Calculated properties

Within r2SCAN, an O vacancy holding two H (charge +2) in amorphous oxide with a metal composition of In:Ga:Zn = 3:1:2 (remark: not checked against measurements; a learned potential made the glass; with the core hole its sign may differ; some sites include a lasting rearrangement of the glass) is found to have a scatter (1σ) of the initial-state O 1s binding-energy shift among 7 sites, each averaged over the non-hydroxyl O within 4 Å of the defect, relative to the same atoms without it of 0.08 eV.